Calculated properties

DFT-PBEsol run on wurtzite CdSe (P63mc) (remark: doubtful: it includes the strain energy of another functional's geometry) finished: energy of formation = -0.57 eV per atom [experiment: formation enthalpy = -144.8 kJ/mol]
SevenNet-l3i5 (machine-learned potential) run on K2GeI6 (I4/m) finished: energy of formation = -0.88 eV per atom